optB88-vdW run on ZrInLiSe3 in P2_1/m, no. 11 (remark: doubtful: it includes the strain energy of another functional's geometry) finished: formation energy = -1.10 eV per atom
DFT-LDA run on RbC2O2 in C2/m, no. 12 (remark: doubtful: it relaxed to a cell whose proportions differ from the given one's by over 8%) finished: formation energy = -1.15 eV per atom
PET-OMat-S (machine-learned potential) run on Sn5Si3 in P-43m finished: formation energy = 0.15 eV per atom
BEEF-vdW run on Sr3CaLi2 in P4/mmm finished: formation energy = 0.02 eV per atom